MnBeO₂ (space group I4̄2d) was studied in mBJ (remark: not the ground state), where its maximum local spin moment equals 4.448 μB.